DFT results

monoclinic In1 Nb2 Ti2 (space group C2/m) by r²SCAN -> R(450 nm) 55 %, R(550 nm) 57 %, R(633 nm) 57 %, R(650 nm) 57 %
orthorhombic Ag1 Ba2 N1 (space group Cmcm) by r²SCAN+rVV10 -> R(450 nm) 47 %, R(550 nm) 47 %, R(633 nm) 46 %, R(650 nm) 46 %